Simulation summary

* the reaction MoCl4* → MoCl3* + Cl* on Mo(110) precovered with 5.3 Cl per nm², 1.12 nm² cell: harmonic transition-state theory on RPBE//rev-vdW-DF2 (remark: the layer rearranges into a higher form than its reference, and a lower one may exist; may be too fast, as any rise to the separated fragments isn't counted; further bonds break past the saddle) log₁₀ of the reaction probability per gas-surface collision at 300 °C, without blocking by the layer 0.0
* reaction Ru(Me-amd)2(CO)2* → Ru(Me-amd)2(CO)* + CO* on Ru(0001) precovered with 10.1 H per nm², 1.59 nm² cell, Me-amd: N,N'-dimethylacetamidinate: harmonic transition-state theory on rev-vdW-DF2 (remark: this method missed its lab check on clean surfaces' barriers; the search may have missed a lower arrangement of the layer; any barrier to entering the layer is left out; may be too fast, as any rise to the separated fragments isn't counted) log₁₀ of the reaction probability per gas-surface collision at 300 °C, without blocking by the layer 0.0